Calculations on Co replacing B (Co_B) in cubic BAs (F-43m, cubic) with r2SCAN yield a Bader charge of the Co atom (defect charge +1) of 0.20 e and a Bader charge of the Co atom (defect charge 0) of 0.23 e.

With r2SCAN+rVV10, we obtain for the added Co atom (originally bonded to 3 Co) carrying 1 CO on Co(0001) + adatom (1.31 nm² surface cell) (remark: a state may be metastable) a Bader charge of the Co atom of 0.34 e, a total Bader charge of the ligands of -0.22 e, an outward displacement of the Co atom of 0.12 Å, a length of the Co atom's shortest bond to the surface of 2.31 Å and a number of the Co atom's remaining bonds to the surface of 3.

Calculations on an interstitial Co atom (Co_i) in rhombohedral AlF3 with r2SCAN (remark: the guest may have taken a host atom's site) yield a Bader charge of the Co atom (defect charge +3) of 1.95 e.

With r2SCAN, we obtain for an interstitial Co atom (Co_i) in tetragonal rutile SnO2 a Bader charge of the Co atom (defect charge +3) of 1.41 e and a Bader charge of the Co atom (defect charge +2) of 1.26 e.

With r2SCAN+rVV10, we obtain for a top Co atom (originally bonded to 5 O) carrying 1 acac (the surface has 1 H on its O atoms) on clean CoO(100) (1.42 nm² surface cell) a Bader charge of the Co atom of 1.35 e, a total Bader charge of the ligands of -0.75 e, an outward displacement of the Co atom of 0.10 Å, a length of the Co atom's shortest bond to the surface of 2.10 Å and a number of the Co atom's remaining bonds to the surface of 4.

With HSE06, we obtain for isolated cobalt adatom on an unsupported 2H-MoSe2 monolayer (remark: such sites, shapes and spins missed their lab check) a Bader charge of the Co atom (charge 0) of 0.44 e, a distance from the Co atom to its nearest neighbour, Se (charge -1) of 2.34 Å, a height of the Co atom above the sheet's outer atomic plane (charge -1) of 1.27 Å and a Bader charge of the Co atom (charge -1) of 0.40 e.

With r2SCAN+rVV10, we obtain for Co replacing Mo (Co_Mo) in rhombohedral MoS2 (remark: this charge state isn't settled) a Bader charge of the Co atom (defect charge 0) of 0.74 e and a Bader charge of the Co atom (defect charge -1) of 0.82 e.

Calculations on a substitutional Co impurity (Co_C) in cubic diamond (C) with r2SCAN yield a Bader charge of the Co atom (defect charge +1) of 0.71 e, a Bader charge of the Co atom (defect charge 0) of 0.70 e and a Bader charge of the Co atom (defect charge -2) of 0.64 e.

Calculations on the added Co atom (originally bonded to 4 Cl) carrying 1 CH3 (the surface has 1 Cl fewer) on CoCl2(10-14) with one added CoCl2 unit (1.49 nm² cell) with r2SCAN+rVV10 (remark: another spin state is close in energy) yield a Bader charge of the Co atom of 1.02 e, a total Bader charge of the ligands of -0.36 e, an outward displacement of the Co atom of 0.07 Å, a length of the Co atom's shortest bond to the surface of 2.30 Å and a number of the Co atom's remaining bonds to the surface of 3.

With r2SCAN, we obtain for interstitial Co in monoclinic ZrO2 (P21/c) a Bader charge of the Co atom (defect charge +4) of 1.54 e, a Bader charge of the Co atom (defect charge +3) of 1.39 e, a Bader charge of the Co atom (defect charge +2) of 1.10 e, a Bader charge of the Co atom (defect charge 0) of 0.48 e and a Bader charge of the Co atom (defect charge -1) of 0.14 e.

Calculations on an interstitial Co atom (Co_i) in h-BN (P6_3/mmc, hexagonal) with r2SCAN+rVV10 yield a Bader charge of the Co atom (defect charge +1) of 0.78 e, a Bader charge of the Co atom (defect charge 0) of 0.44 e and a Bader charge of the Co atom (defect charge -1) of 0.13 e.

With r2SCAN+rVV10, we obtain for an interstitial Co atom (Co_i) in α-SnO (P4/nmm, tetragonal) a Bader charge of the Co atom (defect charge +1) of 0.13 e.